crystal & symmetry & functional & distance to the next valence band [eV] \\
\hline
potassium dysprosium sulfide KDyS$_2$ & R$\bar{3}$m & r²SCAN+rVV10 & 0.00 \\